DFT results

According to r2SCAN + SOC, negative charge carriers (e⁻) in erbium oxyselenide (Er2O2Se) (P-3m1, no. 164) has a Seebeck coefficient at 300 K (doping 1e+18 per cm³) of -496 μV/K, a Seebeck coefficient at 300 K (doping 1e+19 per cm³) of -300 μV/K, a Seebeck coefficient at 300 K (doping 1e+20 per cm³) of -130 μV/K and a Seebeck coefficient at 300 K (doping 1e+21 per cm³) of -38 μV/K.
At the r2SCAN + SOC level, negative charge carriers (e⁻) in MgCa4S5 (Immm, no. 71) shows a Seebeck coefficient at 300 K (doping 1e+18 per cm³) of -507 μV/K, a Seebeck coefficient at 300 K (doping 1e+19 per cm³) of -311 μV/K, a Seebeck coefficient at 300 K (doping 1e+20 per cm³) of -133 μV/K and a Seebeck coefficient at 300 K (doping 1e+21 per cm³) of -35 μV/K.
According to HSE06 + SOC, negative charge carriers (e⁻) in cristobalite-like germanium diselenide (I-42d, no. 122) has a Seebeck coefficient at 300 K (doping 1e+18 per cm³) of -496 μV/K, a Seebeck coefficient at 300 K (doping 1e+19 per cm³) of -300 μV/K, a Seebeck coefficient at 300 K (doping 1e+20 per cm³) of -126 μV/K and a Seebeck coefficient at 300 K (doping 1e+21 per cm³) of -41 μV/K.
At the HSE06 + SOC level, negative charge carriers (e⁻) in AlCu2BS4 (I-4, no. 82) shows a Seebeck coefficient at 300 K (doping 1e+18 per cm³) of -393 μV/K, a Seebeck coefficient at 300 K (doping 1e+19 per cm³) of -204 μV/K, a Seebeck coefficient at 300 K (doping 1e+20 per cm³) of -64 μV/K and a Seebeck coefficient at 300 K (doping 1e+21 per cm³) of -43 μV/K.